At the r²SCAN level, LaGa₂Al₃ (C2/m) shows a CIE 1976 lightness of 85, a CIELAB a* of 1, a colour coordinate b* of 0.00 and a CIELAB chroma C* of 1.

According to r²SCAN, LaMg₆Cu₆ (Immm) has a CIE 1976 lightness of 85, a CIELAB a* of 1, a colour coordinate b* of 6 and a CIELAB chroma C* of 6.